First-principles data

Y3PtIn5 (space group P-62m), (10-10) surface, 19.2 Å film; HSE06; work function 3.73 eV
SnSiCo$_{6}$Ge$_{4}$ (space group P6/mmm, no. 191); PET-OMat-S (machine-learned potential); elastic constant C44 83.36 GPa; highest zone-centre vibration of the computed cell 368.6 cm⁻¹; Poisson's ratio (Hill average) 0.261; longitudinal speed of sound in a polycrystal 6.050 km/s; transverse speed of sound in a polycrystal 3.441 km/s; elastic Debye temperature 470.4 K